Within r2SCAN + a wind-force scattering model, the hop of a single Zr impurity into an adjacent W vacancy in W (#229) (d = 2.74 Å, Δ(x, y, z) = (0.5, 0.5, 0.5) in fractional coordinates) (remark: this method missed its lab check; its sign is often wrong in transition metals) is found to have an electron-wind coefficient K, the wind's effective charge times the resistivity (negative if pushed along the electron flow) (current along the jump) of 42 μΩ cm. Within RPBE + a wind-force scattering model, the vacancy-mediated Al self-diffusion jump in ZrAl (#63) (d = 4.27 Å, Δ(x, y, z) = (0, 0, 1) in fractional coordinates) (remark: the same calculation in r2SCAN missed its lab check; not relaxed in its magnetic state; another atom leaves its site on the way; the calculated sign isn't robust; its sign is often wrong in transition metals) is found to have an electron-wind coefficient K, the wind's effective charge times the resistivity (negative if pushed along the electron flow) (current along the jump) of -26 μΩ cm. Within r2SCAN + a wind-force scattering model, the vacancy-mediated Mo self-diffusion jump in Mo<sub>3</sub>Al (#223) (d = 3.03 Å, Δ(x, y, z) = (-0.25, 0.5, -0.25) in fractional coordinates) (remark: this method missed its lab check; its sign is often wrong in transition metals) is found to have an electron-wind coefficient K, the wind's effective charge times the resistivity (negative if pushed along the electron flow) (current along the jump) of -207 μΩ cm. Within RPBE + a wind-force scattering model, the vacancy-mediated Si self-diffusion jump in ZrSi<sub>2</sub> (#63) (Si(4c) → Si(4c) jump between equivalent sites, d = 2.39 Å, fractional displacement (0, -0.1, -0.5), site with nearest neighbor Si at 2.39 Å) (remark: the same calculation in r2SCAN missed its lab check; the calculated sign isn't robust; its sign is often wrong in transition metals) is found to have an electron-wind coefficient K, the wind's effective charge times the resistivity (negative if pushed along the electron flow) (current along the jump) of -21 μΩ cm. The jump of one host Si atom into a neighboring Si vacancy in W5Si3 (I4/mcm) (3.79 Å jump with fractional vector 0.33, -0.17, -0.25, from the 4a Si site to the 8h Si site) was studied in RPBE + a wind-force scattering model (remark: the same calculation in r2SCAN missed its lab check; its sign is often wrong in transition metals), where its electron-wind coefficient K, the wind's effective charge times the resistivity (negative if pushed along the electron flow) (current along the jump) equals 97 μΩ cm. Within LAK + a wind-force scattering model, the jump of one host Ni atom into a neighboring Ni vacancy in Ni2Si (Pnma) (2.56 Å jump with fractional vector -0.13, 0, -0.35, from the 4c Ni site whose nearest neighbor is Si at 2.32 Å to the 4c Ni site whose nearest neighbor is Si at 2.29 Å) (remark: the same calculation in r2SCAN missed its lab check; its sign is often wrong in transition metals) is found to have an electron-wind coefficient K, the wind's effective charge times the resistivity (negative if pushed along the electron flow) (current along the jump) of -245 μΩ cm. The vacancy-mediated Y self-diffusion jump in Al<sub>2</sub>Y (#227) (d = 3.4 Å, Δ(x, y, z) = (-0.25, 0.25, 0.25) in fractional coordinates) was studied in RPBE + a wind-force scattering model (remark: the same calculation in r2SCAN missed its lab check; its sign is often wrong in transition metals), where its electron-wind coefficient K, the wind's effective charge times the resistivity (negative if pushed along the electron flow) (current along the jump) equals -312 μΩ cm. The vacancy-mediated Al self-diffusion jump in PdAl (#198) (d = 3.01 Å, Δ(x, y, z) = (-0.19, 0.31, 0.5) in fractional coordinates) was studied in PBEsol + a wind-force scattering model (remark: the same calculation in r2SCAN missed its lab check; its sign is often wrong in transition metals), where its electron-wind coefficient K, the wind's effective charge times the resistivity (negative if pushed along the electron flow) (current along the jump) equals -76 μΩ cm. Within r2SCAN + a wind-force scattering model, the hop of a single Ta impurity into an adjacent Cu vacancy in Cu (#225) (d = 2.53 Å, Δ(x, y, z) = (0, 0.5, 0.5) in fractional coordinates) (remark: this method missed its lab check; may depend on the cell's size) is found to have an electron-wind coefficient K, the wind's effective charge times the resistivity (negative if pushed along the electron flow) (current along the jump) of -574 μΩ cm. The vacancy-mediated Si self-diffusion jump in NiSi (#62) (d = 3.16 Å, Δ(x, y, z) = (-0.5, 0, 0.33) in fractional coordinates) was studied in r2SCAN + a wind-force scattering model (remark: this method missed its lab check; its sign is often wrong in transition metals), where its electron-wind coefficient K, the wind's effective charge times the resistivity (negative if pushed along the electron flow) (current along the jump) equals -36 μΩ cm, its electron-wind coefficient K, the wind's effective charge times the resistivity (negative if pushed along the electron flow) (current along a) equals -32 μΩ cm and its electron-wind coefficient K, the wind's effective charge times the resistivity (negative if pushed along the electron flow) (current along c) equals -43 μΩ cm. Within r2SCAN + a wind-force scattering model, the hop of a single Nb impurity into an adjacent Ta vacancy in Ta (#229) (d = 2.86 Å, Δ(x, y, z) = (0.5, 0.5, 0.5) in fractional coordinates) (remark: this method missed its lab check; its sign is often wrong in transition metals) is found to have an electron-wind coefficient K, the wind's effective charge times the resistivity (negative if pushed along the electron flow) (current along the jump) of 124 μΩ cm. Within PBEsol + a wind-force scattering model, the vacancy-mediated Al self-diffusion jump in Al<sub>6</sub>Re (#63) (hop between symmetry-related 8f Al sites 2.69 Å apart, Δr = (0, 0, 0.3) in direct coordinates) (remark: the same calculation in r2SCAN missed its lab check; the calculated sign isn't robust; its sign is often wrong in transition metals) is found to have an electron-wind coefficient K, the wind's effective charge times the resistivity (negative if pushed along the electron flow) (current along the jump) of 13 μΩ cm. Within RPBE + a wind-force scattering model, the vacancy-mediated Al self-diffusion jump in CuAl<sub>2</sub> (#140) (d = 3.19 Å, Δ(x, y, z) = (0.18, -0.5, 0) in fractional coordinates) (remark: the same calculation in r2SCAN missed its lab check) is found to have an electron-wind coefficient K, the wind's effective charge times the resistivity (negative if pushed along the electron flow) (current along the jump) of -133 μΩ cm. Within r2SCAN + a wind-force scattering model, the hop of a single Ru impurity into an adjacent Ag vacancy in Ag (#225) (d = 2.9 Å, Δ(x, y, z) = (0, 0.5, 0.5) in fractional coordinates) (remark: this method missed its lab check; rough, as its electronic state may switch along the path; the functionals differ widely; not relaxed in its magnetic state) is found to have an electron-wind coefficient K, the wind's effective charge times the resistivity (negative if pushed along the electron flow) (current along the jump) of -404 μΩ cm. The jump of one host Ni atom into a neighboring Ni vacancy in Al3Ni (Pnma) (3.77 Å jump with fractional vector 0.5, 0, -0.39) was studied in LAK + a wind-force scattering model (remark: the same calculation in r2SCAN missed its lab check; its sign is often wrong in transition metals; the jump passes through an intermediate minimum), where its electron-wind coefficient K, the wind's effective charge times the resistivity (negative if pushed along the electron flow) (current along the jump) equals -266 μΩ cm. Within r2SCAN + a wind-force scattering model, the vacancy-mediated Al self-diffusion jump in Cu<sub>2</sub>Al<sub>3</sub> (#164) (diffusion step of 2.8 Å between crystallographically equivalent Al sites, Wyckoff position 2d, displacement 0.33, 0.67, 0.3 in lattice coordinates) (remark: this method missed its lab check) is found to have an electron-wind coefficient K, the wind's effective charge times the resistivity (negative if pushed along the electron flow) (current along the jump) of -69 μΩ cm, an electron-wind coefficient K, the wind's effective charge times the resistivity (negative if pushed along the electron flow) (current along c) of -31 μΩ cm and an electron-wind coefficient K, the wind's effective charge times the resistivity (negative if pushed along the electron flow) (current across c) of -84 μΩ cm.